{"compound": "GaP", "experiment": "hole mass 0.5 m_e (mean value)", "method": "GGA-PBEsol", "hole conductivity effective mass (directional harmonic mean) [m₀]": 0.207}
{"compound": "ordered Sn0.25Ge0.5Si0.25O2", "space_group": "#71", "method": "GGA-PBEsol", "B_0 [GPa]": 231}
{"compound": "SnHfS4", "space_group": "#7", "method": "GW (G0W0 from PBE)", "calculated smallest direct gap [eV]": 1.066}
{"compound": "ordered Ba0.5Sr0.5ZrO3", "space_group": "#25", "method": "GGA-PBEsol", "remark": "without LO-TO splitting", "maximum zone-center phonon frequency (no LO-TO splitting) [cm⁻¹]": 752}
{"compound": "ZnCa2O2Cl2", "space_group": "#139", "system": "pressure: 10 GPa", "method": "r²SCAN", "electron effective mass [m₀]": 0.55}
{"compound": "CuCo2", "space_group": "#164", "system": "(0001)-plane biaxial strain: +2%", "method": "MACE-MPA-0 (machine-learned potential)", "ΔE vs. the undeformed cell [meV per atom]": 10.51, "mean in-plane stress (negative in compression) [GPa]": 7.084}
{"compound": "Hf5C4N", "space_group": "#166", "system": "(0001)-plane biaxial strain: +1.2%", "method": "GGA-PBEsol", "electronic density of states near the Fermi level (within about 0.2 eV) [states/eV per atom]": 0.153, "ΔE vs. the undeformed cell [meV per atom]": 5.971, "mean in-plane stress (negative in compression) [GPa]": 6.581}
{"compound": "ordered Ba0.5Ca0.5ZrO3", "space_group": "#123", "system": "pressure: 8 GPa", "method": "GGA-PBE", "volume change [%]": -4.641}